LuGa2AlSe6 [R3, No. 146] by revPBE+D3(BJ) (remark: doubtful: the gap is so narrow that the bands may be inverted) → electron band mass 0.05 m_e
SrMn2O4 [C2/c, No. 15], +1.5% strain along the [100] axis, no transverse cell relaxation by PBE (remark: doubtful) → electron band mass 1.38 m_e
Ga5P2As3 [I-4m2] by vdW-DF-C09 → electron band mass 0.04 m_e
AlB3N4 [R3m], at 4.5 GPa by PBE → electron band mass 0.46 m_e
Ba3ZrTi2O9 [Amm2, No. 38], -1% (001) biaxial strain by r²SCAN → electron band mass 0.70 m_e
Na2LaYO4 [C2/m, No. 12], -3% uniaxial strain parallel to [100] by r²SCAN (remark: doubtful) → electron band mass 1.10 m_e
In2GaAlO6 [P-6m2] by LDA → electron band mass 0.25 m_e
Pb2AlTaO6 [P4/mmm] by LDA (remark: doubtful) → electron band mass 0.41 m_e
Pb2SnHfO6 [R3m, No. 160], -1.5% uniaxial strain parallel to [11-20] by PBEsol → electron band mass 0.35 m_e
ordered PbS0.4Se0.6 [R-3m, No. 166], +1.5% uniaxial strain parallel to [11-20] by PBE (remark: doubtful) → electron band mass 0.14 m_e
VCoSi [F-43m] by r²SCAN → electron band mass 0.38 m_e
SnSSe, two-dimensional crystal, both in-plane lattice constants changed by +3% by r2SCAN+D3(BJ) → electron band mass 0.36 m_e
Mg5ZnO6 [Cmmm, No. 65], P = 5 GPa by PBEsol → electron band mass 0.33 m_e
Hf3Ge3N8 [C2] by PBE → electron band mass 0.66 m_e
Ba2ScNbO6 [P4/mmm, No. 123], +3% uniaxial strain parallel to [110] by PBEsol (remark: doubtful) → electron band mass 0.44 m_e
titanium(IV) oxide(B), -3% (001) biaxial strain by PBEsol → electron band mass 1.70 m_e; vs observed: unstrained TiO2 (anatase, I41/amd): electron mass = 1 m_e (approximate)
Bi2Sb4Se6Te3, two-dimensional crystal, both in-plane lattice constants changed by -1.2% by PBE+D3(BJ) → electron band mass 0.10 m_e
Rb2Ge2Br3I3 [Cm, No. 8], using the Cs2Ge2Br3I3 cell parameters by LAK → electron band mass 0.09 m_e
HfSi3O8 [Immm], on the lattice of GeSi3O8 by PBEsol → electron band mass 0.73 m_e
Cs2SrV4O12 [P4/mmm, No. 123], -3% uniaxial strain parallel to [001] by PBEsol → electron band mass 2.17 m_e
PtZnSe2 [C2/m, No. 12] by PBE (remark: doubtful: the gap is so narrow that the bands may be inverted) → electron band mass 0.37 m_e
rhombohedral lanthanum gallium oxide, -0.75% uniaxial strain parallel to [0001] by PBE → electron band mass 0.48 m_e
CuGaBr4 [P2/m, No. 10] by r2SCAN+D3(BJ) → electron band mass 1.13 m_e
Tl3AsS3 [R3m, No. 160], applied [0001]–[11-20] shear of +4.5% by WC → electron band mass 0.30 m_e